[MnO3(OH)]- (solvent: water), tetrahedral, doublet by B3LYP-D4/C-PCM with no outer waters => highest harmonic vibrational frequency 3754 cm⁻¹
hafnium-alloyed rutile TiO2 containing 5 Hf in place of Ti per 8 formula units, one SQS supercell, lattice relaxed at 0 GPa, space group Imm2, axes as in ideal rutile with a ≤ b by DFT-PBEsol (remark: not checked against measurements; undoped rutile TiO2 comes out much too soft; includes local shifts around the defects) => mean polar off-centring of titanium along the a axis 0.106 angstrom, polar displacement parallel to b averaged over titanium sites 0.106 angstrom, mean polar off-centring of titanium along the c axis 0.000 angstrom